Within HSE06, substitutional In complexed with substitutional In (In_Si–In_Si) in diamond cubic silicon in Fd-3m (charge -1, spin 1/2, about D3d symmetry, nucleus: Si with 4 Si at 2.34 to 2.36 Å, 5.83 Å from the atom with the most spin, mean of 6 alike) is found to have a ∫(ρ↑ − ρ↓) dV over the atom's Voronoi cell of 0.014 electrons, an integrated s spin density inside the atomic PAW sphere of 0.001 electrons, a net p-electron spin within the atom's projector augmented-wave sphere of 0.005 electrons and a d contribution to the site's PAW-sphere spin magnetisation of 0.001 electrons.

Within r²SCAN on HSE06 geometries, F in an interstitial position complexed with a vacant Si site (F_i–Va_Si) in 4H-silicon carbide in P6_3mc (4H polytype, charge -1, spin 1, on the hexagonal site of Si, about Cs symmetry, nucleus: Si with 4 C at 1.81 to 1.90 Å, 1.81 Å from the atom with the most spin, mean of 2 alike) is found to have a ∫(ρ↑ − ρ↓) dV over the atom's Voronoi cell of 0.002 electrons.

An oxygen divacancy (Va_O–Va_O) in m-hafnium oxide (charge -1, spin 1/2, on the O site with 4 Hf at a mean 2.20 Å and the O site with 4 Hf at a mean 2.20 Å, about Ci symmetry, nucleus: Hf with 6 O at 2.04 to 2.26 Å, 3.32 Å from the atom with the most spin, mean of 2 alike) was studied in r²SCAN on HSE06 geometries, where its ∫(ρ↑ − ρ↓) dV over the atom's Voronoi cell equals 0.064 electrons.